DFT results

At the transition-state theory on r2SCAN+rVV10 level, the reaction O-[C2H6ClSi]* + Hf(NMe2)4 → O-Hf(NMe2)3* + [C2H6ClSi]NMe2 (Hf(NMe2)4 = tetrakis(dimethylamido)hafnium) at a full inhibitor layer of dichlorodimethylsilane (bound by SiMe2Cl2 + H* → SiC2H6Cl* + HCl; 2.8 per nm²) on amorphous SiO2 with 4.1 OH per nm² (1.45 nm² cell, gas at 10 Pa) (remark: not checked against measurements; an unconfirmed saddle; one patch of a glass that a learned potential made; the slab has a lower form; with estimated vibrations) shows a log10 of net reaction events per site per second at 150 °C, disregarding competing reactions of -29.7, a log10 of net reaction events per site per second at 250 °C, disregarding competing reactions of -25.1 and a log10 of net reaction events per site per second at 350 °C, disregarding competing reactions of -21.9. According to transition-state theory on ωB97M-V//r2SCAN+rVV10, the reaction InCp → In* + C5H5* (InCp = (cyclopentadienyl)indium) on amorphous Al<sub>2</sub>O<sub>3</sub> with 7.2×10¹⁴ OH/cm² (1.11 nm² cell, gas at 10 Pa) (remark: r2SCAN+rVV10 missed its lab check on sticking probabilities; a higher saddle may lie on the way; one patch of a glass that a learned potential made; other bonds change too; the adsorbed molecule has a nearly broken bond; the product can fall back, so it assumes a further step that takes 1 s; the slab has a lower form; with estimated vibrations) has a log10 of net reaction events per site per second at 150 °C, disregarding competing reactions of -11.0, a log10 of net reaction events per site per second at 250 °C, disregarding competing reactions of -11.4, a log10 of net reaction events per site per second at 350 °C, disregarding competing reactions of -11.6 and a log10 of net reaction events per site per second at 450 °C, disregarding competing reactions of -11.7. At the transition-state theory on r2SCAN+rVV10 level, the reaction [C2H3O2]* + Ru(dmpd)2 → dmpd* + [C2H3O2]Ru(dmpd) (Ru(dmpd)2 = bis(2,4-dimethylpentadienyl)ruthenium) at a full inhibitor layer of acetic acid (bound by AcOH + NH2* → C2H3O2* + NH3; 4.3 per nm²) on amorphous Si<sub>3</sub>N<sub>4</sub> film surface with NH<sub>2</sub> and NH site densities of 4.3 and 4.3 nm⁻², respectively (1.16 nm² cell, gas at 10 Pa) (remark: not checked against measurements; from a constrained structure, not a true saddle; its edge-sharing tetrahedra may be unusually reactive; one patch of a glass that a learned potential made; the final products' energy is unknown; the slab has a lower form; with estimated vibrations) shows a log10 of net reaction events per site per second at 150 °C, disregarding competing reactions of -60.0, a log10 of net reaction events per site per second at 250 °C, disregarding competing reactions of -49.0 and a log10 of net reaction events per site per second at 350 °C, disregarding competing reactions of -41.4. According to transition-state theory on rev-vdW-DF2//r2SCAN+rVV10, the reaction Ru(dmbd)(CO)3 → Ru(dmbd)(CO)2* + CO* (Ru(dmbd)(CO)3 = tricarbonyl(2,3-dimethylbutadiene)ruthenium) at a full inhibitor layer of acetic acid (bound by AcOH → C2H3O2* + ½ H2; 7.6 per nm²), less one molecule per cell, on bare ruthenium(0001) (1.57 nm² cell, gas at 10 Pa) (remark: not checked against measurements; a higher saddle may lie on the way; a spectator ligand has slipped on or left its metal; from a constrained structure, not a true saddle; the inhibitors move aside, over an unknown barrier; the product can fall back, so it assumes a further step that takes 1 s; with estimated vibrations) has a log10 of net reaction events per site per second at 150 °C, disregarding competing reactions of -32.0, a log10 of net reaction events per site per second at 250 °C, disregarding competing reactions of -28.9 and a log10 of net reaction events per site per second at 350 °C, disregarding competing reactions of -26.8. At the transition-state theory on rev-vdW-DF2//r2SCAN+rVV10 level, the reaction HfCp(NMe2)3 → C11H22HfN3* + H* (by C-H scission; HfCp(NMe2)3 = (cyclopentadienyl)tris(dimethylamido)hafnium) at a full inhibitor layer of ethanol (bound by EtOH → C2H5O* + ½ H2; 6.7 per nm²), less one molecule per cell, on bare tungsten(110) (1.48 nm² cell, gas at 10 Pa) (remark: not checked against measurements; a product has no bond to the surface, and might desorb; assumes that the H is carried off; its electronic state is in doubt; the inhibitors move aside, over an unknown barrier; the reference layer relaxed to a lower form; with estimated vibrations) shows a log10 of net reaction events per site per second at 150 °C, disregarding competing reactions of -27.2, a log10 of net reaction events per site per second at 250 °C, disregarding competing reactions of -23.3 and a log10 of net reaction events per site per second at 350 °C, disregarding competing reactions of -20.7. According to transition-state theory on ωB97M-V//r2SCAN+rVV10, the reaction O-H* + WCl5 → O-WCl4* + HCl on amorphous HfO<sub>2</sub> with 6.7×10¹⁴ OH/cm² (1.19 nm² cell, gas at 10 Pa) (remark: r2SCAN+rVV10 missed its lab check on sticking probabilities; a higher saddle may lie on the way; includes a rearrangement of the surface; one patch of a glass that a learned potential made; other bonds change too; the saddle may be that of another motion; with estimated vibrations) has a log10 of net reaction events per site per second at 150 °C, disregarding competing reactions of 0.8, a log10 of net reaction events per site per second at 250 °C, disregarding competing reactions of 3.2, a log10 of net reaction events per site per second at 350 °C, disregarding competing reactions of 4.0 and a log10 of net reaction events per site per second at 450 °C, disregarding competing reactions of 4.0.